Li$_2$NiPdF$_6$ [I4/mmm] by r²SCAN+U -> E$_f$ -2.20 eV per atom
Na(BH4)2 [Fm-3m] by r2SCAN -> E$_f$ 0.08 eV per atom
rutile-type manganese difluoride by HSE06+D3 -> E$_f$ -2.96 eV per atom; vs measured: formation enthalpy -189 kcal/mol (single crystal, 298 K)
TlCuZrTe$_3$ [Cmcm] by r²SCAN+rVV10 -> E$_f$ -0.68 eV per atom